Simulation summary

Calculations on Fe on the Co site (FeCo) in Al$_{5}$Co (I4/mcm, tetragonal) (site fraction 1/4) with MS1 (remark: doubtful: it includes the strain energy of another functional's geometry) yield an energy of substitution of 0.72 eV. With PET-OMat-S+D3(BJ) (machine-learned potential), we obtain for MoN$_{2}$Zr (P31m, trigonal) (remark: without LO-TO splitting) a top zone-centre optical mode of 669 cm-1.